DFT results

Within PBEsol (partly with r2SCAN force constants) + T-matrix, Sb replacing Zn (Sb_Zn) in wurtzite ZnO (space group P6₃mc) (q = +2, 1 unpaired spin) (remark: not checked against measurements; the defect's scattering is probably a little low; a charged defect's resonance can depend on the cell's size; leaves out scattering by the defect's spin or reorientation) is found to have a ν_res, lowest resonant scattering frequency of phonons, sharp or broad, from phase shifts of 1.5 THz.

Within ωB97M-V//ωB97X-D3(BJ), gas-phase ligand exchange between RuH(O)F₃ and SiH₄ to form RuH₂(O)F₂ and SiH₃F is found to have a κ_Eckart (highest TS, 100 °C) of 1, a κ_Eckart (highest TS, 200 °C) of 1, a κ_Eckart (highest TS, 300 °C) of 1 and a κ_Eckart (highest TS, 400 °C) of 1.

the reactant complex of the gas-phase protolysis Rh(EtCp)(CO)2 + HCOOH → Rh(HCOO)(CO)2 + EtCpH (singlet; EtCpH: 1-ethylcyclopentadiene) was studied in ωB97X-D3(BJ), where its S − ΣS(free reactants) at 298 K, 1 bar equals -158.6 J/(mol K) and its Hirshfeld partial charge summed over the first reactant's atoms equals 0.08 e.

A Zn atom (with a share of the trapped electrons; neighbours O at 1.97, 2.03 and 2.28 Å; nearest metal Ga at 2.36 Å; 2.78 Å from the defect) at interstitial H (charge -1; as a hydroxyl; nearest metals Zn at 2.2 Å, Ga at 2.2 Å, In at 2.7 Å, Zn at 2.8 Å and Ga at 3.1 Å) in amorphous In-Ga-Zn oxide (In:Ga:Zn = 1:2:1) was studied in HSE06 on r2SCAN geometries (remark: such values missed their lab check; a learned potential made the glass; metals trap two of the electrons, and in HSE06 such forms are almost never as stable as charge +1), where its C_Q(⁶⁷Zn) equals 29.8 MHz and its electric-field-gradient (EFG) asymmetry η equals 0.29.

an O-vacancy defect near the HfO₂(100) (orthorhombic)/Al₂O₃ (amorphous) interface (distance into orthorhombic HfO₂ from interface 1: 5.9 Å, site with 3 Hf bonds) was studied in HSE06 (remark: one site in one model; a metastable level; this method missed its lab check), where its Et − EV (+1/0, o-HfO₂) equals 4.15 eV, its E_CBM(orthorhombic HfO₂) − ε(+1/0) equals 1.88 eV, its Fermi level above the amorphous Al₂O₃ VBM at which charge states +1 and 0 have equal formation energy equals 3.88 eV, its energy from the +1/0 transition level up to the amorphous Al₂O₃ CBM equals 1.56 eV, its Et − EV (0/-1, o-HfO₂) equals 5.31 eV and its E_CBM(orthorhombic HfO₂) − ε(0/-1) equals 0.72 eV.

A Si atom (bonded to 1 O at 1.65 Å, 2 N at 1.75 to 1.80 Å and 1 Si at 2.48 Å; 1.4 Å from the defect's centre; 3.8 Å into the amorphous Si4O5N2 from the interface) at an O vacancy (charge 0; 4.2 Å into the amorphous Si4O5N2 from the interface) in a stack of Si₄O₅N₂ on (001) silicon was studied in HSE06 (remark: one small model of the interface), where its q_IAO(Si) in the ground state equals 1.23 e.

Al in an interstitial position (Alᵢ) in monoclinic Ga₂O₃ (1×10²⁰ cm⁻³ of defects in the +3 charge state, neglecting phonon-carrier scattering) was studied in PBEsol (partly with r2SCAN force constants) + T-matrix and Boltzmann transport (remark: the same calculation in r2SCAN missed its lab check on dopants that give free carriers; the defect's scattering is probably a little low; the longest shear waves are probably too slow), where its mean phonon-defect scattering rate τ⁻¹ at a frequency of 1 THz equals 1.7 ns⁻¹.

An O atom (bonded to 1 In, 1 Ga and 1 Zn; 2.57 Å from the defect) at an O vacancy holding two H (charge +2; as one H on metal and a hydroxyl; the missing O was bonded to 2 In, 1 Ga and 1 Zn; nearest metals Zn at 1.8 Å, Ga at 1.9 Å, In at 2.8 Å, In at 2.8 Å and In at 3.2 Å) in amorphous phase of In-Ga-Zn-O with 3:2:1 cation stoichiometry was studied in r2SCAN (remark: not checked against measurements; a learned potential made the glass; without the cell's charged background, about 0.2 eV higher per unit of positive charge; with the core hole its sign may differ), where its ΔEB(O 1s, initial state) with respect to the pristine-film O average equals 0.40 eV and its initial-state oxygen 1s core-electron binding energy minus that of the same atom without the defect equals 0.10 eV.

Within r2SCAN on r2SCAN+rVV10 geometries, a free-standing (101) film of 6 cation layers cut from polar orthorhombic (Pca21) ZrO2 (polar axis c, with 3 H2O taken up on each face and 1 × (H⁺ taken off on the positive face and H⁺ added on the negative face) per 37 Å² cell) (remark: not checked against measurements) is found to have a relative energy (references: bulk monoclinic P21/c and free H₂O, 0 K) of -8.7 meV per cation.

Within r2SCAN+rVV10, the reaction AlMe2(OiPr) → AlMe(OiPr)* + Me* (dissociative adsorption) on bare Cu(111) surface (lateral cell area of 0.88 nm²) is found to have a ΔE_ZPE of the intrinsic activation barrier (adsorbed state → TS) of -0.02 eV, a ΔZPE of the transition state relative to the separated reactants of -0.04 eV, a zero-point energy correction to the adsorption energy before reaction of -0.01 eV and a zero-point correction to ΔE_rxn, from the separated reactants to the product of -0.03 eV.

S replacing O (S_O) in hexagonal GeO₂ (charge +1, spin 1/2, about C1 symmetry, nucleus: O with 2 Ge at 1.74 to 1.75 Å, 2.98 Å from the atom with the most spin) was studied in HSE06 (remark: a lower, rearranged state exists), where its atomic p spin population ρp (PAW sphere) equals 0.023 electrons.

Within PBEsol, the band of the Ge-H stretch of GeH bonded to three Ge (4 modes per cell) at the reacting site after the step Ge-H* + MoO2Cl2 → Ge-MoO2Cl* + HCl on H–Ge(111) (one Ge–H bond per surface Ge) (A_cell = 1.2 nm²) (remark: not checked against measurements; the product may have lower forms) is found to have an IR intensity per cell with the field normal to the surface of 30 km/mol.